the gas-phase dissociative ionization e⁻ + GaH(NMe2)2 → GaH(NMe2) + NMe2⁺ (rearranged) + 2 e⁻ was studied in PBE0-D3(BJ)//ωB97X-D3(BJ) (remark: not checked against measurements), where its thermochemical threshold energy at 0 K equals 8.93 eV.
an O vacancy near the interface of Al2SiO5 on GaN(0001) (2.4 Å into the amorphous Al2SiO5 from interface 1, the Ga face, (0001), of GaN against Al2SiO5, total charge 0, reaction: Si-Si + H2 → Si-H + H-Si) was studied in r2SCAN+rVV10 (remark: one path at one site in one model; the reactants have a lower arrangement; not checked against measurements), where its energy of the initial state relative to the neutral site alone and H2 in the gas equals 1.03 eV.